compound	symmetry	functional	density [g/cm³]	energy above competing phases [meV/atom]	states at Fermi level [per eV per atom]
Sr$_2$FeSiO$_6$	Fm$\bar{3}$m, No. 225	r2SCAN+U	5.34	134	0.27